DFT results

- InAgTe$_{2}$O$_{8}$ in C2/m, monoclinic, in the unit cell of AgInSe$_{2}$O$_{8}$: PBEsol average DOS within approximately ±0.4 eV of the Fermi level 0.218 states/eV per atom
- Sn$_{3}$MoS$_{7}$Se in P3m1, trigonal: LDA average DOS within approximately ±0.4 eV of the Fermi level 0.265 states/eV per atom
- B7P2N3Sb2 in R3m: HSE06 average DOS within approximately ±0.4 eV of the Fermi level 0.093 states/eV per atom
- InPdY in P$\bar{6}$2m, hexagonal: LDA average DOS within approximately ±0.4 eV of the Fermi level 0.600 states/eV per atom
- Ta2NbN3 in P-62c: PBEsol average DOS within approximately ±0.4 eV of the Fermi level 0.137 states/eV per atom
- Ir$_{2}$Co in P$\bar{3}$m1, trigonal: LDA average DOS within approximately ±0.4 eV of the Fermi level 1.232 states/eV per atom, spin polarization near E$_{F}$ -11.02 %, maximum local spin moment 1.358 μ_B
- BiZr$_{4}$Ti$_{4}$Sb$_{3}$ in Amm2, orthorhombic: LDA average DOS within approximately ±0.4 eV of the Fermi level 0.995 states/eV per atom
- TaZrN2 in P-62m: LDA average DOS within approximately ±0.4 eV of the Fermi level 0.483 states/eV per atom
- YLaMg in I4mm, tetragonal, shear strain of +3.38% between the [110] and [001] directions: LDA average DOS within approximately ±0.4 eV of the Fermi level 1.184 states/eV per atom
- ZnRu$_{3}$Ge$_{2}$ in P4/mmm, tetragonal: PBEsol average DOS within approximately ±0.4 eV of the Fermi level 0.670 states/eV per atom, max. Γ phonon freq. (computed cell) 262.6 cm^-1
- ZnAu$_{4}$Hf in P$\bar{1}$, triclinic: r2SCAN average DOS within approximately ±0.4 eV of the Fermi level 0.298 states/eV per atom
- ZrNb2ReS8 in P3m1, +0.8% biaxial strain in the (0001) plane: vdW-DF average DOS within approximately ±0.4 eV of the Fermi level 0.608 states/eV per atom